DFT results

The (101) surface of Ag16BiGa7B8S32 in I-4 was studied in r²SCAN, where its specific surface energy equals 0.40 J/m².

AgZn2BO4 in I-42m was studied in r2SCANh, where its magnetic moment per atom equals 0.00 μB per atom.

BiScTe3 in R3m was studied in HSE, where its computed minimum direct band gap equals 1.30 eV.

Ni16SnSi15O48 in P1 was studied in r2SCAN+U, where its magnetic moment per atom equals 0.00 μB per atom.

Within r²SCAN, Ca3ZnO in Pm-3m is found to have a magnetic moment per atom of 0.00 μB per atom.

The (111) surface of Ca3TlN in Pm-3m was studied in r2SCAN+rVV10, where its specific surface energy equals 1.05 J/m².

Within r²SCAN, Ca3Ga2N4 in C2/c is found to have a bulk modulus B of 117 GPa.

BaRh3Ge2 in Imma was studied in GGA-PBEsol, where its bulk modulus B equals 138 GPa.